At the DFT (r2SCAN) level, monoclinic LiAgF₄ [C2/m, #12] shows an electron density-of-states effective mass of 3.5 m_0, a conduction-band effective DOS at 300 K of 1.6e+20 per cm³, a valence-band hole effective mass of 3.0 m_0, a density of states effective mass of holes of 7.1 m_0, a NV (300 K) of 4.8e+20 per cm³ and a splitting of the top two valence bands of 0.42 eV.
At the r2SCAN+rVV10 level, AgCuTiTe3 [C2/m] shows an electron density-of-states effective mass of 2.1 m_0, a conduction-band effective DOS at 300 K of 7.9e+19 per cm³, an energy difference between the first and second conduction bands of 0.30 eV, a valence-band hole effective mass of 0.42 m_0, a density of states effective mass of holes of 1.3 m_0 and a NV (300 K) of 3.6e+19 per cm³.
At the DFT (r2SCAN) level, Hf2FePdSb2 [I-42d] shows an electron density-of-states effective mass of 1.6 m_0, a conduction-band effective DOS at 300 K of 5e+19 per cm³, an energy difference between the first and second conduction bands of 0.00 eV, a valence-band hole effective mass of 1.7 m_0, a density of states effective mass of holes of 5.2 m_0 and a NV (300 K) of 2.9e+20 per cm³.
At the DFT (r2SCAN) level, monoclinic K₃Ca₂TaO₆ [C2/m, #12] shows an electron density-of-states effective mass of 1.1 m_0, a conduction-band effective DOS at 300 K of 3e+19 per cm³, an energy difference between the first and second conduction bands of 0.55 eV, a valence-band hole effective mass of 4.7 m_0, a density of states effective mass of holes of 13 m_0 and a NV (300 K) of 1.2e+21 per cm³.
At the r2SCAN+rVV10 level, tetragonal AgAuGa₂Se₄ [I4̄, #82] shows an electron density-of-states effective mass of 0.053 m_0, a conduction-band effective DOS at 300 K of 3.1e+17 per cm³, an energy difference between the first and second conduction bands of 2.16 eV, a valence-band hole effective mass of 0.40 m_0, a density of states effective mass of holes of 0.53 m_0 and a NV (300 K) of 9.8e+18 per cm³.
According to DFT (r2SCAN), LiAlOS [Pmc21] has an electron density-of-states effective mass of 0.40 m_0, a conduction-band effective DOS at 300 K of 6.4e+18 per cm³, an energy difference between the first and second conduction bands of 0.68 eV, a valence-band hole effective mass of 1.2 m_0, a density of states effective mass of holes of 1.9 m_0 and a NV (300 K) of 6.7e+19 per cm³.
According to DFT (r2SCAN), BiSF [P63/mmc] has an electron density-of-states effective mass of 0.62 m_0, a conduction-band effective DOS at 300 K of 1.2e+19 per cm³, an energy difference between the first and second conduction bands of 0.00 eV, a valence-band hole effective mass of 1.3 m_0, a density of states effective mass of holes of 2.0 m_0 and a NV (300 K) of 7e+19 per cm³.
According to DFT (r2SCAN), cubic strontium lutetium oxide [Fd3̄m, #227] has an electron density-of-states effective mass of 0.41 m_0, a conduction-band effective DOS at 300 K of 6.6e+18 per cm³, an energy difference between the first and second conduction bands of 0.83 eV, a valence-band hole effective mass of 2.2 m_0, a density of states effective mass of holes of 8.9 m_0 and a NV (300 K) of 6.7e+20 per cm³.
According to DFT (r2SCAN), rhombohedral Rb₂HgZr₃O₈ [R3m, #160] has an electron density-of-states effective mass of 0.60 m_0, a conduction-band effective DOS at 300 K of 1.2e+19 per cm³, an energy difference between the first and second conduction bands of 1.40 eV, a valence-band hole effective mass of 2.5 m_0, a density of states effective mass of holes of 5.8 m_0 and a NV (300 K) of 3.5e+20 per cm³.
At the r2SCAN+rVV10 level, trigonal CsRbPb₂As₂ [P3m1, #156] shows an electron density-of-states effective mass of 0.36 m_0, a conduction-band effective DOS at 300 K of 5.3e+18 per cm³, an energy difference between the first and second conduction bands of 0.21 eV, a valence-band hole effective mass of 0.46 m_0, a density of states effective mass of holes of 1.5 m_0 and a NV (300 K) of 4.5e+19 per cm³.
At the DFT (r2SCAN) level, K2Th(AsO4)2 [P21/c] shows an electron density-of-states effective mass of 0.56 m_0, a conduction-band effective DOS at 300 K of 1e+19 per cm³, an energy difference between the first and second conduction bands of 0.64 eV, a valence-band hole effective mass of 19 m_0, a density of states effective mass of holes of 20 m_0 and a NV (300 K) of 2.3e+21 per cm³.
According to r2SCAN+rVV10, triclinic C₁₀H₁₅NO₂ [P1̄, #2] has an electron density-of-states effective mass of 13 m_0, a conduction-band effective DOS at 300 K of 1.2e+21 per cm³, an energy difference between the first and second conduction bands of 0.00 eV, a valence-band hole effective mass of 6.8 m_0, a density of states effective mass of holes of 6.9 m_0 and a NV (300 K) of 4.6e+20 per cm³.
According to DFT (r2SCAN), tetragonal Ba₂CuPuO₆ [I4/m, #87] has an electron density-of-states effective mass of 19 m_0, a conduction-band effective DOS at 300 K of 2e+21 per cm³, a splitting between the lowest CB and the next like-spin CB of 0.34 eV, a valence-band hole effective mass of 16 m_0, a density of states effective mass of holes of 16 m_0 and a NV (300 K) of 1.7e+21 per cm³.
According to DFT (r2SCAN), tetragonal NaBiCrMoO₈ [I4̄, #82] has an electron density-of-states effective mass of 6.3 m_0, a conduction-band effective DOS at 300 K of 3.9e+20 per cm³, an energy difference between the first and second conduction bands of 0.54 eV, a valence-band hole effective mass of 4.4 m_0, a density of states effective mass of holes of 8.5 m_0 and a NV (300 K) of 6.2e+20 per cm³.
At the DFT (r2SCAN) level, monoclinic AgSnO(PO₄) [C2/c, #15] shows an electron density-of-states effective mass of 0.40 m_0, a conduction-band effective DOS at 300 K of 6.4e+18 per cm³, an energy difference between the first and second conduction bands of 3.04 eV, a valence-band hole effective mass of 4.9 m_0, a density of states effective mass of holes of 4.7 m_0 and a NV (300 K) of 2.6e+20 per cm³.
At the DFT (r2SCAN) level, monoclinic Na₅NpS₅ [C2/m, #12] shows an electron density-of-states effective mass of 4.9 m_0, a conduction-band effective DOS at 300 K of 2.7e+20 per cm³, a splitting between the lowest CB and the next like-spin CB of 0.04 eV, a valence-band hole effective mass of 4.6 m_0, a density of states effective mass of holes of 6.4 m_0 and a NV (300 K) of 4.1e+20 per cm³.
At the r2SCAN+rVV10 level, rhombohedral FrRb₄I₅ [R3̄m, #166] shows an electron density-of-states effective mass of 0.37 m_0, a conduction-band effective DOS at 300 K of 5.6e+18 per cm³, an energy difference between the first and second conduction bands of 0.37 eV, a valence-band hole effective mass of 3.6 m_0, a density of states effective mass of holes of 4.3 m_0 and a NV (300 K) of 2.2e+20 per cm³.
At the DFT (r2SCAN) level, BaBiNbO6 [P-31c] shows an electron density-of-states effective mass of 1.3 m_0, a conduction-band effective DOS at 300 K of 3.5e+19 per cm³, an energy difference between the first and second conduction bands of 0.00 eV, a valence-band hole effective mass of 9.5 m_0, a density of states effective mass of holes of 16 m_0 and a NV (300 K) of 1.5e+21 per cm³.
At the DFT (r2SCAN) level, rhombohedral LiSr₃TaO₆ [R3̄c, #167] shows an electron density-of-states effective mass of 2.5 m_0, a conduction-band effective DOS at 300 K of 1e+20 per cm³, an energy difference between the first and second conduction bands of 0.34 eV, a valence-band hole effective mass of 3.5 m_0, a density of states effective mass of holes of 7.4 m_0 and a NV (300 K) of 5e+20 per cm³.
At the DFT (r2SCAN) level, monoclinic Ba₂ThRuO₆ [C2/m, #12] shows an electron density-of-states effective mass of 9.6 m_0, a conduction-band effective DOS at 300 K of 7.5e+20 per cm³, a splitting between the lowest CB and the next like-spin CB of 0.00 eV, a valence-band hole effective mass of 2.5 m_0, a density of states effective mass of holes of 3.2 m_0 and a NV (300 K) of 1.4e+20 per cm³.
At the DFT (r2SCAN) level, Rb3TaH8 [C2/c] shows an electron density-of-states effective mass of 1.0 m_0, a conduction-band effective DOS at 300 K of 2.5e+19 per cm³, an energy difference between the first and second conduction bands of 0.35 eV, a valence-band hole effective mass of 11 m_0, a density of states effective mass of holes of 8.7 m_0 and a NV (300 K) of 6.5e+20 per cm³.
At the r2SCAN+U level, monoclinic Ca₂CoTeO₆ [P2₁/c, #14] shows an electron density-of-states effective mass of 0.54 m_0, a conduction-band effective DOS at 300 K of 9.9e+18 per cm³, a splitting between the lowest CB and the next like-spin CB of 0.48 eV, a valence-band hole effective mass of 3.0 m_0, a density of states effective mass of holes of 3.0 m_0 and a NV (300 K) of 1.3e+20 per cm³.
At the DFT (r2SCAN) level, monoclinic RuO(SO₄) [C2/c, #15] shows an electron density-of-states effective mass of 5.4 m_0, a conduction-band effective DOS at 300 K of 3.1e+20 per cm³, a splitting between the lowest CB and the next like-spin CB of 0.00 eV, a valence-band hole effective mass of 0.64 m_0, a density of states effective mass of holes of 5.4 m_0 and a NV (300 K) of 3.2e+20 per cm³.
At the r2SCAN+rVV10 level, monoclinic K₂Mn₂C₁₂O₁₂·2H₂O [P2₁/c, #14] shows an electron density-of-states effective mass of 13 m_0, a conduction-band effective DOS at 300 K of 1.1e+21 per cm³, a splitting between the lowest CB and the next like-spin CB of 0.00 eV, a density of states effective mass of holes of 23 m_0, a NV (300 K) of 2.8e+21 per cm³ and a separation of the two highest valence bands in the VBM spin channel of 0.00 eV.
According to r2SCAN+rVV10, Na2HgAuBr6 [P1] has an electron density-of-states effective mass of 7.1 m_0, a conduction-band effective DOS at 300 K of 4.7e+20 per cm³, a splitting between the lowest CB and the next like-spin CB of 1.02 eV, a valence-band hole effective mass of 12 m_0, a density of states effective mass of holes of 12 m_0 and a NV (300 K) of 1.1e+21 per cm³.
According to r2SCAN+U, Cs4Ni3F10 [Cmce] has an electron density-of-states effective mass of 16 m_0, a conduction-band effective DOS at 300 K of 1.6e+21 per cm³, a splitting between the lowest CB and the next like-spin CB of 0.00 eV, a valence-band hole effective mass of 38 m_0, a density of states effective mass of holes of 12 m_0 and a NV (300 K) of 1e+21 per cm³.
According to r2SCAN+U, MnTi(SO4)3 [R3c] has an electron density-of-states effective mass of 12 m_0, a conduction-band effective DOS at 300 K of 1.1e+21 per cm³, a splitting between the lowest CB and the next like-spin CB of 0.00 eV, a density of states effective mass of holes of 29 m_0, a NV (300 K) of 4e+21 per cm³ and a separation of the two highest valence bands in the VBM spin channel of 0.00 eV.
According to r2SCAN+U, Ba3Zr2MoO9 [C2/m] has an electron density-of-states effective mass of 1.8 m_0, a conduction-band effective DOS at 300 K of 6e+19 per cm³, a splitting between the lowest CB and the next like-spin CB of 0.75 eV, a valence-band hole effective mass of 3.8 m_0, a density of states effective mass of holes of 4.2 m_0 and a NV (300 K) of 2.2e+20 per cm³.
At the r2SCAN+rVV10 level, C3H6N8O [P21/c] shows an electron density-of-states effective mass of 20 m_0, a conduction-band effective DOS at 300 K of 2.3e+21 per cm³, an energy difference between the first and second conduction bands of 0.00 eV, a valence-band hole effective mass of 7.0 m_0, a density of states effective mass of holes of 6.9 m_0 and a NV (300 K) of 4.6e+20 per cm³.
At the r2SCAN+rVV10 level, monoclinic CsKCdBr₄ [P2₁/m, #11] shows an electron density-of-states effective mass of 0.44 m_0, a conduction-band effective DOS at 300 K of 7.3e+18 per cm³, an energy difference between the first and second conduction bands of 0.92 eV, a valence-band hole effective mass of 1.2 m_0, a density of states effective mass of holes of 3.6 m_0 and a NV (300 K) of 1.7e+20 per cm³.
According to r2SCAN+rVV10, triclinic C₁₄H₁₂ClNO₂ [P1̄, #2] has an electron density-of-states effective mass of 5.5 m_0, a conduction-band effective DOS at 300 K of 3.2e+20 per cm³, an energy difference between the first and second conduction bands of 0.05 eV, a valence-band hole effective mass of 8.4 m_0, a density of states effective mass of holes of 9.8 m_0 and a NV (300 K) of 7.7e+20 per cm³.
According to DFT (r2SCAN), monoclinic Sc₂PdPtSb₂ [Pm, #6] has an electron density-of-states effective mass of 1.1 m_0, a conduction-band effective DOS at 300 K of 2.8e+19 per cm³, an energy difference between the first and second conduction bands of 0.15 eV, a valence-band hole effective mass of 0.36 m_0, a density of states effective mass of holes of 1.1 m_0 and a NV (300 K) of 2.9e+19 per cm³.